First-principles data

formula & case & method & remark & log₁₀ of the forward rate constant kf (s⁻¹) at 200 °C & log₁₀ of the forward rate constant kf (s⁻¹) at 300 °C & log₁₀ of the forward rate constant kf (s⁻¹) at 400 °C & base-10 logarithm of the per-site reverse rate constant in s⁻¹ at 300 °C and unit coverages & log10 of the reactive sticking probability at 300 °C \\
\hline
reaction Al(C2H5)2(dmap)* → Al(C2H5)2* + dmap* on Al/Cu-terminated θ-CuAl2(101) & dmap: 1-dimethylamino-2-propoxide & harmonic transition-state theory on r2SCAN+rVV10//rev-vdW-DF2 & the same calculation in rev-vdW-DF2 missed its lab check on barriers & 3.6 & 5.2 & 6.3 & 5.9 & 0.0 \\